Computed values

According to r2SCAN+rVV10, the band of the C-H stretch of CH3 bonded to N (the higher in wavenumber of 2 such; 4 modes per cell) at the reacting site after the step O-SiMe3* + Sn(NMe2)4 → O-Sn(NMe2)3* + SiMe3(NMe2) (earlier: SiMe3(NMe2) binds at O-H and loses NMe2 as HNMe2) on Q³ α-cristobalite SiO2(101) surface (4.9 SiOH nm⁻²) (A_cell = 1.6 nm²) (remark: such values missed their lab check in r2SCAN+rVV10; the product may have lower forms) has a harmonic wavenumber (intensity-weighted mean) of 3008 cm-1, an anharmonic wavenumber (Morse estimate) of 2878 cm-1 and a harmonic wavenumber with D in place of H of 2222 cm-1.